Calculated properties

Task: estimate the HSE06 result for sodium cadmium lead antimonide (NaCdPbSb) (F-43m).
Answer: calculated energy band gap 0.00 eV

Task: estimate the r2SCAN result for yttrium indium sulfide (YInS2) (R-3m).
Answer: calculated energy band gap 1.28 eV